Computed values

Formula	Space group	System	Method	Remark	Result
ordered PtSSe₀.₅Te₀.₅	P2/m	neutral Te monovacancy (V_Te), calculated in a cell of 24 atoms	r²SCAN-L	-	density of states within about 0.4 eV of the Fermi level 0.255 states/eV per atom
NiPdCo₄ (010) surface	Amm2	7.6 Å thick film	hybrid DFT (HSE06)	-	calculated band gap 0.0 eV
Ga₆RhLa	P4/mmm	neutral interstitial Ar atom (Arᵢ), 32-site supercell, all Δμ = 0 relative to the elemental phases	PET-MAD-S 1.6 (machine-learned potential)	-	formation energy 5.8 eV
Zn2Si2PSb3	C2	-	PBEsol+D3(BJ)	-	hole mass (harmonic mean over directions) 0.144 m_e
ZnCa₃O	R3̄m	In at the Zn position (In_Zn), 1 in every 7 substituted	DFT (r2SCAN)	-	substitution energy -1.2 eV
rhombohedral Fe₁₇Y₂N₃	-	neutral Fe monovacancy (V_Fe) (site 2 of 4), 44-site supercell, all Δμ = 0 relative to the elemental phases	r²SCAN+rVV10	doubtful: it includes the strain energy of another functional's geometry	formation energy 2.1 eV
Co8SiGe3	Pm	-	DFT (PBEsol)	-	volume 11 Å³/atom
Mo₄Nb₅ (110) surface	I4/mmm	13.6 Å thick film	DFT (PBEsol)	-	work function 4.6 eV
TaZr₂Ba₃O₉	P3̄m1	Y at the Zr position (Y_Zr), 1 in every 4 substituted	DFT (r2SCAN)	-	lattice constant a 5.932 Å; lattice constant c 7.273 Å; mean distance from the doped site to its 6 nearest neighbours 2.223 Å; change in volume per atom 2.030 %
In₂IrBa	R3m	Sn at the In position (Sn_In) (site 2 of 2), 1 in every 16 substituted	DFT (PBEsol)	-	density of states within about 0.4 eV of the Fermi level 0.547 states/eV per atom
rock-salt tin monoselenide (110) surface	-	12.6 Å thick film	MACE-MPA-0 (machine-learned potential)	-	surface energy 0.2 J/m2
K₂Mg₂AsBi	P4mm	Ca at the Mg position (Ca_Mg), 1 in every 8 substituted	hybrid DFT (HSE06)	-	calculated widest gap near the Fermi level 1.223 eV; calculated gap between filled and empty levels 1.223 eV